Simulation summary

DFT (r2SCAN) run on MgCdZnTe₃ in P3m1, neutral Zn_Mg, pure-element reservoirs, 24-atom supercell (remark: doubtful: it includes the strain energy of another functional's geometry) finished: formation energy = 1.1 eV
PBE+D3(BJ) run on Mg₃HgS₃Se in Pm, neutral v_Se, pure-element reservoirs, 32-atom supercell finished: formation energy = 1.7 eV
DFT-PBE run on CdZnSSe in R3m, neutral Cd vacancy, 28-atom cell, from the pure elements (remark: doubtful: it includes the strain energy of another functional's geometry) finished: formation energy = 3.2 eV
DFT-PBE run on BAs (boron monoarsenide) in I-4m2, neutral Oᵢ, (001) biaxial strain ε = -0.8%, 32-atom cell, B-rich limit finished: formation energy = 0.1 eV
DFT (LDA) run on Hg2SSe in P3m1, neutral O interstitial, under -0.75% of biaxial strain in the (0001) plane, 36-atom cell, from the pure elements (remark: doubtful: it includes the strain energy of another functional's geometry) finished: formation energy = -0.8 eV
PET-OMat-S (machine-learned potential) run on Hf₄ZrCN₄ in Cm, neutral v_N (site 3 of 4), pure-element reservoirs, 30-atom supercell finished: formation energy = 3.4 eV
DFT-PBE run on 4H-zinc monosulfide, neutral v_Zn (site 2 of 2), 32-atom simulation cell, Zn-rich chemical potentials finished: formation energy = 4.0 eV
r²SCAN+rVV10 run on WSeTe in P-6m2, neutral v_Te, pure-element reservoirs, 24-atom supercell (remark: doubtful: it includes the strain energy of another functional's geometry) finished: formation energy = 2.2 eV
DFT-PBEsol run on Cd4Se3S in P-43m, neutral S-on-Se antisite, 32-atom cell, from the pure elements finished: formation energy = -0.1 eV
MACE-MPA-0 (machine-learned potential) run on alpha-titanium in P6₃/mmc, neutral v_Ti, pure-element reservoirs, 36-atom supercell finished: formation energy = 2.3 eV [experiment: Ti (P63/mmc): vacancy formation energy 1.27 eV]
DFT-PBEsol run on CoNiSi₄ in R-3m, neutral Hᵢ, pure-element reservoirs, 24-atom supercell finished: formation energy = 1.0 eV
MACE-MPA-0 (machine-learned potential) run on Mg₄Zn₃O₇ in C2/m, neutral v_O (site 4 of 4), pure-element reservoirs, 56-atom supercell finished: formation energy = 5.6 eV